First-principles data

| Formula | Space group | System | Method | Remark | Isotropic ⁷⁵As hyperfine coupling a [MHz] | Axial ⁷⁵As hyperfine coupling b (A∥ = a + 2b) [MHz] |
|---|---|---|---|---|---|---|
| zinc-blende GaAs | F-43m | Ga on As's site next to Ga on As's site, charge -1, spin 1/2, about C1 symmetry, nucleus: As with 4 Ga at 2.45 to 2.47 Å, 3.99 Å from the atom with the most spin | DFT-HSE06 | sensitive to the k-mesh; rough, as it's sensitive to the k-mesh; the isotropic part lacks core polarization; in a test radical the isotropic part was over 25% off the all-electron value | 22.4 | 14.7 |